Computed values

GeSi5 (space group Amm2, no. 38), Ga_Ge defect, substituted fraction x = 1/12 by DFT-r2SCAN => substitution energy 0.3 eV